DFT results

Compound; Symmetry; Case; Functional; Remark; Result
As2TeSe2; C2/m; -; rev-vdW-DF2; -; magnetic moment per atom 0.0 Bohr magnetons per atom
Ti5Mn4Cu; P4/mmm; -; DFT (r2SCAN); -; "mass per unit volume 6.32 g/cm3; E_compound − E_competing phases 10 meV per atom; cohesive energy per atom 4.14 eV/atom; N(EF) 0.93 per eV per atom"
MnNi2; Cmmm; (010) surface; DFT (r2SCAN); -; work function Φ 4.4 eV
Nb2B3; Cmcm; (131) surface; DFT (r2SCAN); -; surface formation energy 2.6 J m-2
Mn2InSn; I4mm; -; DFT (r2SCAN); -; volume 20 A^3/atom
Fe5Ga2Si; Pmmn; -; DFT (r2SCAN); -; compression modulus 139 GPa
α-ZnP2O6; -; (110) surface; r2SCAN+rVV10; -; surface formation energy 0.7 J m-2
Ba2CeMnO5; Cmc21; -; r2SCAN+U; not an altermagnet; "maximum spin polarization of the current over all directions 0.00 %; maximum altermagnetic splitting ΔE_max 0.00 eV; average altermagnetic (AM) splitting of opposite-spin bands 0.000 eV"
Ti3S; I-4; -; DFT (r2SCAN); -; magnetic moment per atom 0.0 Bohr magnetons per atom
ZrCuSiAs; P4/nmm; -; optB86b-vdW; -; formation enthalpy -0.6 eV/atom
MgAl2SiN4; Pmn2_1; -; r2SCAN+rVV10; -; compression modulus 201 GPa
spinel CdFe2O4; Fd-3m; -; r2SCAN+U; -; "highest magnetic moment on any atom 4.02 μ_B; net magnetization 0.00 T; lowest energy among non-FM spin configurations, referenced to FM -19 meV per magnetic atom"